Simulation summary

compound; space group; case; method; remark; result
pristine monoclinic HfO2(001); -; W atom (bonded to 6 F, and to O of the surface) of intact adsorbed WF6, coverage 0.95 per nm²; PBEsol ΔSCF on r2SCAN+rVV10 geometries; "not checked against measurements; the surface is metastable, as it has a lower form; at best metastable, as a reacted form is lower; a bond of the surface opens; less sure, as electrons probably drifted into a level that the hole pulls down; less sure for a transition metal in a compound"; W 4f7/2 XPS peak shift in binding energy, referenced to W with 6 bonded F neighbours in WF6 vapour -2.47 eV
wurtzite AlN; P63mc; Ga on Al's site next to a vacancy of N, net spin 0 μB at charge +1 and 1 μB at charge 0; HSE06 + one-dimensional multiphonon theory; "from an extrapolated curve; other routes probably dominate; such values missed their lab check badly, and real capture can be far faster"; "direct nonradiative multiphonon electron capture cross section at room temperature, initial charge state +1 3.5e-16 cm²; direct nonradiative multiphonon electron capture cross section at T = 150 K, initial charge state +1 4.1e-16 cm²; direct nonradiative multiphonon electron capture cross section at T = 450 K, initial charge state +1 4e-16 cm²; direct multiphonon electron capture coefficient at room temperature for the defect in charge state +1 7.5e-09 cm³/s; Eσ for electron capture near 300 K, initial charge state q = +1 0.00 eV"
amorphous In-Ga oxide (In:Ga = 2:1); -; "Ga atom (bonded to 5 O; 3.45 Å from the defect) at an O vacancy (charge +2; the missing O was bonded to 2 In and 1 Ga; nearest metals In at 2.0 Å, In at 2.1 Å, Ga at 2.4 Å, In at 2.9 Å and Ga at 3.4 Å)"; DFT-r2SCAN; "not checked against measurements; a learned potential made the glass; includes a lasting rearrangement of the glass; without the cell's charged background, about 0.2 eV higher per unit of positive charge; with the core hole its sign may differ"; "initial-state Ga 1s core-level shift (CLS) from the mean Ga binding energy in the defect-free film -0.20 eV; Ga 1s binding energy shift without final-state effects, relative to the same atom in the absence of the defect -0.13 eV"
oxidation of the Si-Si bond of cluster-model silicon, SiH3-SiH3, by H2O2 in water; -; 6 further explicit waters, etchant at 1 mol/L, multistep oxidation; ωB97M-V/C-PCM//B3LYP-D4; "this method missed its lab check; the change with temperature is unreliable"; log10 of the per-bond transition state theory rate in s⁻¹ at 80 °C in 1 M etchant -8.9
a-InZnO (In:Zn = 1:2); -; "O atom (bonded to 3 In and 2 Zn; 2.69 Å from the defect) at an O vacancy holding one H (charge +1; as H on metal; the missing O was bonded to 2 In and 2 Zn; nearest metals Zn at 1.9 Å, In at 2.0 Å, Zn at 2.3 Å, In at 2.4 Å and Zn at 3.3 Å)"; DFT-r2SCAN; "not checked against measurements; a learned potential made the glass; without the cell's charged background, about 0.2 eV higher per unit of positive charge; with the core hole its sign may differ"; "initial-state O 1s core-level shift (CLS) from the mean O binding energy in the defect-free film -0.07 eV; O 1s binding energy shift without final-state effects, relative to the same atom in the absence of the defect -0.10 eV"
a-InGaO (In:Ga = 1:2); -; O atom (neighbours Ga at 1.81 Å (which has 4 O), Ga at 1.87 Å (4 O), In at 2.20 Å (6 O)), defect-free, quenched sample 6, 1 eV broadening, energy scale calibrated to ZnO's measured peak; LAK with a full core hole on r2SCAN geometries; "such values missed their lab check; a learned potential made the glass"; "O K-edge absorption onset at a cross section of 0.25 Mb 532.45 eV; E_centroid (O K-edge XAS, 528–548 eV) 538.29 eV; position of the 1st of 3 absorption peaks at the O K edge 534.1 eV; position of the 2nd of 3 oxygen K-edge absorption peaks 535.9 eV; position of the 3rd of 3 oxygen K-edge X-ray absorption peaks 538.8 eV"
Au; Fm-3m; free-standing (111) nanofilm (thickness 0.71 nm), 3 atomic layers, with 6.8 Cl atoms/nm² adsorbed in an ordered layer on the top face, 300 K, current along [10-1], by projection on atomic spheres; DFT-r2SCAN; the adsorbed atoms are so close that they probably repel and overlap; "ballistic conductance fraction on the Cl adatoms 14.3 %; fraction of the ballistic conductance carried by layer 1 from the top 24.6 %; fraction of the ballistic conductance carried by layer 2 from the top 29.8 %; fraction of the ballistic conductance carried by layer 3 from the top 31.3 %"
β-Ga2O3; -; zirconium–iron complex (ZrGa–FeGa), charge +1, spin 5/2, on the Ga site with 6 O at a mean 2.00 Å and the Ga site with 6 O at a mean 2.00 Å, about C1 symmetry, nucleus: O with 2 Ga at 1.84 to 1.95 Å and 1 Fe at 1.92 Å, 1.92 Å from the atom with the most spin; DFT-HSE06; -; "¹⁷O principal hyperfine coupling constant (smallest in magnitude) -9.60 MHz; ¹⁷O A-tensor eigenvalue of intermediate magnitude -13.1 MHz; principal component of A(¹⁷O) with the largest absolute value -19.3 MHz; core-polarization contribution to the ¹⁷O isotropic hyperfine coupling constant 4.20 MHz"
hydroxylated alpha-Al2O3 (0001) surface with 15.3 bridging OH groups per square nanometre; -; "reaction O-H* + O-Zr(NMe2)3* → (O)2Zr(NMe2)2* + HNMe2 (later ligand exchange; following O-H* + Zr(NMe2)4 → O-Zr(NMe2)3* + HNMe2; the grafted Zr is bonded to one O and two OH of the surface), 1.37 nm² cell"; RPBE//r2SCAN+rVV10; "r2SCAN+rVV10 missed its lab check on barriers; the path ends above the lowest product, and the step's own rise may be far lower"; overall reaction barrier, maximum energy rise from any state to a subsequent state, including product desorption 0.19 eV
the gas-phase ligand exchange Sn(CH3)4 + GeH4 → SnH(CH3)3 + GeH3CH3; -; -; ωB97M-V//ωB97X-D3(BJ); -; "Eckart tunneling correction factor for the highest transition state at 100 °C 1.1; Eckart tunneling correction factor for the highest transition state at 200 °C 1.1; Eckart tunneling correction factor for the highest transition state at 300 °C 1.1; Eckart tunneling correction factor for the highest transition state at 400 °C 1"
amorphous InGaZnO4 surface with 6.9 OH groups per nm²; -; "band of the Al-O stretch of OH bonded to Al and In (mixed with the symmetric Al-C stretch of CH3 bonded to Al; 2 modes per cell) at the reacting site after the step O-H* + AlMe3 → O-AlMe2* + CH4, 1.2 nm² cell"; r2SCAN+rVV10; "such values missed their lab check in r2SCAN+rVV10; one small patch, and a learned potential made the glass; the product may have lower forms"; "intensity-weighted average harmonic wavenumber 524 1/cm; harmonic wavenumber with deuterium substituted for hydrogen 495 1/cm"
Al1 Sb1; F-43m; Sb knock-on, bonded to 4 Al, 144-atom cell at 0 K, kicked along [0.32 -0.48 1], 26° from pointing at a bonded neighbour, on a line that passes 1.2 Å from the Al atom 2.4 Å ahead, one trajectory after a recoil of 14.3 eV; r2SCAN molecular dynamics; -; "PKA kinetic energy at t = 76.36 fs 2.58 eV; PKA kinetic energy at t = 117.1 fs 1.38 eV; PKA kinetic energy at t = 170.67 fs 0.17 eV; PKA kinetic energy at t = 258.32 fs 0.35 eV; PKA kinetic energy at t = 384.94 fs 1.23 eV; PKA kinetic energy at t = 576.07 fs 0.79 eV"
Si3Ge (P-4m2) with Mn on 6.25% of the Ge sites (7.5×10²⁰ cm⁻³); -; ordered alloy, periodic array of neutral dopants, at the undoped r2SCAN lattice, no spin-orbit coupling; TASK on r2SCAN geometries; "not checked against measurements; its carriers are neither clearly free nor bound"; "magnetic moment per dopant atom 3 μ_B; on-site magnetic moment of manganese 3.74 μ_B; magnetic moment μNN on the neighbors of Mn -0.42 μ_B"
atomic Cl adsorbed on Si-terminated CoSi2(111) precovered with 3.6 N(CH3)2 per nm²; -; 1.12 nm² cell; rev-vdW-DF2; -; "Bader net charge Q_ads -0.74 e; adsorption-induced work function change 0.29 eV; highest adsorbate normal-mode frequency (harmonic approximation) 231 1/cm"
bare Mo(110); -; band of the umbrella of CH3 bonded to Si (one mode per cell) at the reacting site before the step F* + SiMe3* → SiMe3F (earlier: SiMe3F dissociates at its bond to F), 1.1 nm² cell; r2SCAN+rVV10; such values missed their lab check in r2SCAN+rVV10; "harmonic vibrational frequency 1240 1/cm; harmonic wavenumber with deuterium substituted for hydrogen 969 1/cm"
SiH3N(CH3)2 adsorbed on Si-terminated NiSi2(111) precovered with 8.7 Cl per nm²; -; 1.15 nm² cell; RPBE//rev-vdW-DF2; "the same calculation in rev-vdW-DF2 missed its lab check on clean surfaces; the surface itself rearranges"; surface binding energy of the adsorbate, Eb (negative if bound) 0.19 eV
SrF2(111) surface; -; reaction Sr* + 2 F* + 2 iPrOH(g) → Sr vacancy + Sr(OiPr)2(g) + 2 HF(g) at a top Sr atom (originally bonded to 7 F), 1.29 nm² cell; r2SCAN+rVV10; this method missed its lab check on which materials etch; overall reaction energy, normalised to the number of atoms removed 8.20 eV
amorphous Ga-Zn oxide (Ga:Zn = 1:1); -; Zn atom (bonded to 4 O at 1.95 to 2.13 Å), defect-free, quenched sample 6; HSE06 on r2SCAN geometries; "such values missed their lab check; a learned potential made the glass"; ⁶⁷Zn NQCC (C_Q) 19.0 MHz
clean Cu(110); -; ordered monolayer of the amine C10H6F17N (R-NH2 → RNH2*, R = 1H,1H,2H,2H-perfluorodecyl), 3.19 molecules per nm², 2 per cell; rev-vdW-DF2; this kind of calculation missed its lab check; monolayer thickness (top atom of the uncoated surface to top atom of the molecules, excluding H) 12.6 angstrom
the aqueous cleavage of the Si-O bond of SiF3-OAl(OH)3⁻ (a cluster model of a silicate of Al) by acid hydrolysis with H3O⁺; -; 3 further explicit waters, etchant at 1 mol/L, associative path; PBE0-D3(BJ)/SMD//B3LYP-D4; "this method missed its lab check; the change with temperature is unreliable; the metal has fewer neighbors than in many solids, so may react far more easily than its film; the metal may hold too few waters; forms with a further bridge, which can be much lower, were left out"; "log10 of the per-bond transition state theory rate in s⁻¹ at 80 °C in 1 M etchant 5.8; log10 of the per-bond transition state theory rate in s⁻¹ at 160 °C in 1 M etchant 6.4"
rearranged bare monoclinic ZrO2(001) after adsorption of 5.6 HCl/nm²; -; 1.07 nm² cell; rev-vdW-DF2//r2SCAN+rVV10; a rebuilt layer, which a real surface needn't reach; change in vacuum level on surface modification, aligned to the potential in the slab interior 0.17 eV
Mg1 Se2 Zn1; P-4m2; magnesium-site erbium (ErMg), an ordered alloy; r2SCAN+rVV10 with HSE06 band edges; this method missed its lab check; "highest stable defect charge state 1 e; lowest stable net charge 0.00 e"
Ge(100)-(2×1), with one I on each dimer atom; -; etch step (*Ge)2(*GeI)GeI + H2O(g) + H2O(g) → (*Ge)2(*GeI)Ge(OH) + HI(g) + H2O(g) (H2O replacing I, with a second H2O as the proton's relay), 1.28 nm² cell; r2SCAN+rVV10; the saddle covers only part of the step; "ZPE correction to the activation energy from the adsorbed state 0.00 eV; ΔZPE‡ (separated reactants → TS) 0.14 eV"
O4 Si1 Zr1; I41/amd; lanthanum–fluorine complex (LaZr–FO), charge -1, spin 1/2, about Cs symmetry, nucleus: Zr with 7 O at 2.14 to 2.35 Å and 1 F at 2.38 Å, with the most spin; DFT-HSE06; "hardly checked against measurements for such a metal; this charge is never the stable one; much of the isotropic part may be the PAW potential's error; the isotropic part is numerically unsure by about 3 MHz; the orbital term is left out, and may be large; the isotropic part lacks core polarization"; "⁹¹Zr hyperfine interaction tensor eigenvalue closest to zero 146 MHz; ⁹¹Zr principal hyperfine coupling constant of intermediate magnitude 147 MHz; zirconium-91 principal hyperfine coupling (largest in magnitude) 229 MHz"
substitutional Ga on the Si site near the interface of Si3N4 on the polar faces of Al0.25Ga0.75N; -; 1.9 Å into the amorphous Si3N4 from interface 1, the metal face, (0001), of Al0.25Ga0.75N against Si3N4, at a site bonded to 4 N; DFT-HSE06; "one site in one model; includes a wider rearrangement of the stack; involves a charge at which the stack's own anions bond to each other; the defect moves or rebonds away from this site; this method missed its lab check; includes rebonding"; ΔQ = (Σ mi ΔR_i²)^½ between charge states +1 and -1 21.7 amu^½ Å
the reaction cyclo[C(CH3)(O)CHCCHCH]* + O* → cyclo[C(CH3)(O)CHCCCH]* + OH* on Rh(100); -; -; RPBE//rev-vdW-DF2; not checked against measurements; ΔE_rxn (species adsorbed separately) 0.00 eV
O-site Cl in amorphous In-Ga mixed oxide ([In]:[Ga] = 1:1); -; at an O site originally bonded to Ga at 1.85 Å, Ga at 1.88 Å, Ga at 2.04 Å; HISS; "a learned potential made the glass; not checked against measurements; one site in one model"; Fermi level, counted upwards from the conduction band minimum, at which the ion takes two electrons and parts into a neutral O vacancy and a distant ion (charge +1) 0.26 eV
H2O on the hfac-covered Ir(111) surface (1.9 hfac nm⁻²); -; 1.61 nm² cell, hfac: hexafluoroacetylacetonate; rev-vdW-DF2; "this method missed its lab check on clean surfaces; the layer rearranges into a higher form than its reference, and a lower one may exist"; surface binding energy of the adsorbate, Eb (negative if bound) -0.86 eV
Nb2N; P-31m; Na migration by the vacancy mechanism, on Nb's site, paired with a vacancy of Nb; RPBE on r2SCAN geometries; "not checked against measurements; activation energies built on it missed their lab check"; "migration barrier within the (001) plane 3.51 eV; upper bound on the 3D migration barrier 3.77 eV; energy of the highest solute–vacancy exchange transition state above the lowest-energy solute–vacancy pair 1.37 eV"
clean (001) surface of germanium with 2×1 periodicity; -; reaction In (adatom) + Ge (top layer) → In (top layer) + Ge (adatom) (an adatom's exchange into the top layer), 2.56 nm² cell; r2SCAN+rVV10; "not checked against measurements; may be too high, as neighbouring dimers tilt alike at a saddle"; "activation energy barrier (Ea) 1.26 eV; reverse activation barrier Ea(rev) 0.91 eV"
a-InGaZnO (In:Ga:Zn = 1:2:1); -; "Ga atom (bonded to 4 O; 3.09 Å from the defect) at an O vacancy holding one H (charge +1; as H on metal; the missing O was bonded to 1 In, 1 Ga and 1 Zn; nearest metals Zn at 2.0 Å, Ga at 2.0 Å, In at 2.9 Å, Ga at 3.1 Å and Ga at 3.2 Å)"; DFT-r2SCAN; "such values missed their lab check; a learned potential made the glass"; "⁷¹Ga quadrupole coupling C_Q (eQV_zz/h) 19.6 MHz; EFG asymmetry parameter η 0.78"
entrance-channel complex of the protolysis MoF5(g) + HN(CH3)2(g) → Mo(N(CH3)2)F4(g) + HF(g); -; doublet; ωB97X-D3(BJ); -; "r(Mo–F) of the scissile bond 1.83 angstrom; Mo-F Mayer bond order (bond broken by the reaction) 0.92; r(H–N) of the scissile bond 1.02 angstrom; H-N Mayer bond order (bond broken by the reaction) 0.94; d(Mo–N) for the bond formed by the reaction 2.25 angstrom; MBO of the Mo–N bond that forms in the reaction 0.51"